First-principles data

| Formula | Space group | Functional | Magnetic moment per atom [μB per atom] |
|---|---|---|---|
| Ca1 La4 Zn5 | #123 | r²SCAN | 0.00 |
| CePdAs | P63/mmc | r²SCAN | 0.34 |
| Cu1 Mg30 O32 Zn1 | #123 | r²SCAN+U | 0.02 |
| Np2 Sb1 | #194 | r²SCAN | 0.00 |
| Fe3 Mn2 O24 P6 Sn1 | #1 | r²SCAN+U | 0.39 |
| Ce1 H1 Se1 | #194 | r²SCAN | 0.33 |
| Ge1 Mn4 Nb9 | #140 | r²SCAN | 0.00 |
| Cu2VO4(OH) | P212121 | r²SCAN | 0.00 |
| In2 Pd9 V1 | #123 | r²SCAN | 0.00 |
| Ga1 Mn2 Ru3 | #65 | r²SCAN | 0.00 |
| ordered Ta$_{0.8}$Nb$_{0.2}$Se$_{2}$ | #160 | r²SCAN+rVV10 | 0.27 |
| N3 Pu1 W1 | #40 | r²SCAN | 0.00 |
| CoNi5Cu2 | I4/mmm | r²SCAN | 0.00 |
| La5Co2Al2 | Pbam | r²SCAN | 0.00 |
| MnV3O9 | C2/c | r²SCAN+U | 0.00 |
| C1 Co2 Ge2 Zr2 | #12 | r²SCAN | 0.29 |
| Ba3Sr2Mg3 | Immm | r²SCAN | 0.02 |
| Rb2KCeCl8 | P-1 | r²SCAN+rVV10 | 0.08 |
| Al1 Cr1 Se3 | #62 | r²SCAN | 0.60 |
| In2 Sr4 Zn1 | #166 | r²SCAN | 0.20 |
| F4 Fe1 Sr1 | #15 | r²SCAN+U | 0.67 |
| In2 Ni9 Ta1 | #123 | r²SCAN | 0.06 |
| Ni1 Rh2 Si1 | #225 | r²SCAN | 0.00 |
| Al2 Ca8 Ga1 | #12 | r²SCAN | 0.07 |